1. SmPtSb (F-43m): r²SCAN formation energy from the elements -1.34 eV/atom
2. Pr3Cu3Sb4 (I-43d, no. 220): r²SCAN formation energy from the elements -0.89 eV/atom
3. CsSbSe3 (Immm, no. 71): r2SCAN+rVV10 formation energy from the elements -0.60 eV/atom
4. lithium nickel vanadate (P4122, no. 91): r2SCAN+rVV10 formation energy from the elements -2.24 eV/atom
5. ScSbS3 (R-3): r2SCAN+rVV10 formation energy from the elements -1.18 eV/atom
6. Ba9MnSn8Ge9 (R3m, no. 160): r²SCAN formation energy from the elements -0.62 eV/atom
7. aluminum molybdate (R-3c, no. 167): r²SCAN formation energy from the elements -2.46 eV/atom
8. Na3LuF6 (Ia-3, no. 206): r²SCAN formation energy from the elements -3.52 eV/atom